Task: estimate the r2SCAN + T-matrix and Boltzmann transport result for interstitial C in cubic BAs (1 × 10²⁰ cm⁻³ defects in the +1 charge state, 1 unpaired electron each, at 300 K in the relaxation time approximation, excluding scattering by free carriers) (remark: this method missed its lab check on dopants that give free carriers; leaves out scattering by the defect's spin or reorientation).
Answer: phonon frequency (below which 50% of the heat is carried) 4.0 THz and phonon mean free path (below which 50% of the heat is carried) 160 nm

Task: estimate the PBEsol (partly with r2SCAN force constants) + T-matrix and Boltzmann transport result for a Pt atom occupying a Mg lattice site in MgO (space group Fm-3m) (defect conc. 1E20/cm³, zero charge, 2 unpaired e⁻, temp. 300 K, relaxation-time approx.) (remark: the same calculation in r2SCAN missed its lab check; leaves out scattering by the defect's spin or reorientation).
Answer: phonon frequency (below which 50% of the heat is carried) 7.1 THz and phonon mean free path (below which 50% of the heat is carried) 19 nm

Q: What does HSE06 (partly with r2SCAN force constants) + T-matrix and Boltzmann transport give for a Zr atom occupying a Ga lattice site in α-Ga2O3 (q = +1, defect density 1×10²⁰ cm⁻³, RTA at 300 K, without phonon-carrier scattering) (remark: the same calculation in r2SCAN missed its lab check on dopants that give free carriers; the defect's scattering is probably a little low)?
A: The phonon frequency (below which 50% of the heat is carried) is 2.5 THz and the phonon mean free path (below which 50% of the heat is carried) is 58 nm.

Task: estimate the r2SCAN + T-matrix and Boltzmann transport result for interstitial Li in bixbyite In2O3 (space group Ia-3) (charge +1, no free-carrier scattering, 1e20 defects/cm³, 300 K, relaxation-time approximation) (remark: this method missed its lab check on dopants that give free carriers; the defect's scattering is probably a little low).
Answer: phonon frequency (below which 50% of the heat is carried) 1.5 THz and phonon mean free path (below which 50% of the heat is carried) 130 nm

Q: What does r2SCAN + T-matrix and Boltzmann transport give for a substitutional I atom in diamond cubic Si (q = +1, defect density 1×10²⁰ cm⁻³, RTA at 300 K, without phonon-carrier scattering) (remark: this method missed its lab check on dopants that give free carriers; rough, as its electronic state depends on the k-points)?
A: The phonon frequency (below which 50% of the heat is carried) is 1.5 THz and the phonon mean free path (below which 50% of the heat is carried) is 230 nm.

Q: What does PBEsol (partly with r2SCAN force constants) + T-matrix and Boltzmann transport give for interstitial Si in cubic diamond (C) (defect conc. 1E20/cm³, zero charge, 2 unpaired e⁻, temp. 300 K, relaxation-time approx.) (remark: the same calculation in r2SCAN missed its lab check; leaves out scattering by the defect's spin or reorientation; from a small supercell, whose images affect the defect strongly)?
A: The phonon frequency (below which 50% of the heat is carried) is 4.8 THz and the phonon mean free path (below which 50% of the heat is carried) is 2000 nm.

Task: estimate the HSE06 (partly with r2SCAN force constants) + T-matrix and Boltzmann transport result for a Ru atom occupying a B lattice site in zinc-blende BP (space group F-43m) (q = +1, defect density 1×10²⁰ cm⁻³, RTA at 300 K, without phonon-carrier scattering) (remark: the same calculation in r2SCAN missed its lab check on dopants that give free carriers; from a small supercell, whose images affect the defect strongly).
Answer: phonon frequency (below which 50% of the heat is carried) 5.9 THz and phonon mean free path (below which 50% of the heat is carried) 110 nm

Q: What does PBEsol (partly with r2SCAN force constants) + T-matrix and Boltzmann transport give for Ge on Sb's site in AlSb (space group F-43m) (charge -1, no free-carrier scattering, 1e20 defects/cm³, 300 K, relaxation-time approximation) (remark: the same calculation in r2SCAN missed its lab check on dopants that give free carriers; the defect's scattering is probably a little low)?
A: The phonon frequency (below which 50% of the heat is carried) is 1.2 THz and the phonon mean free path (below which 50% of the heat is carried) is 490 nm.